DFT results

At the r²SCAN-L level, Re substituting for Si (Re$_\text{Si}$) in C54 titanium disilicide (1 of 24 replaced) (remark: doubtful: it includes the strain energy of another functional's geometry) shows a substitution energy of 1.3 eV.